ordered MgGe0.5Si0.5O3 (No. 9) was studied in MACE-MPA-0 (machine-learned potential), where its atomic volume equals 11.0 Å³ per atom.
Within LDA, GeSnN2 (R-3m) (at 2.5 GPa) is found to have an atomic volume of 12.3 Å³ per atom.